DFT (r2SCAN) predicts that orthorhombic IrCoLa (space group Imma) has an average distance between Co and its 6 nearest neighbours of 2.624 angstrom.

DFT (PBEsol) predicts that monoclinic Ni3CoCr12Nb4Ta4 (space group C2/m) has an average distance between Co and its 6 nearest neighbours of 2.457 angstrom and an average distance between Ni and its 6 nearest neighbours of 2.468 angstrom.